DFT results

Calculations on a substitutional aluminum impurity at the lanthanum site complexed with a substitutional hafnium impurity at the lanthanum site (Al_La–Hf_La) in A-type La2O3 (charge -1, atom: O with 1 Al at 1.77 Å, 1 Hf at 2.34 Å and 2 La at 2.48 to 2.49 Å, 1.8 Å from the defect) with r2SCAN ΔSCF (remark: such values missed their lab check) yield a core-level O 1s binding-energy shift (relative to the same site in the perfect crystal) of 0.50 eV, a core-level O 1s binding-energy shift (relative to the mean over O's sites in the perfect crystal) of 0.63 eV, an initial-state part of the O 1s shift (relative to the same site in the perfect crystal) of 0.21 eV and a final-state (screening) part of the O 1s shift (relative to the same site in the perfect crystal) of 0.29 eV.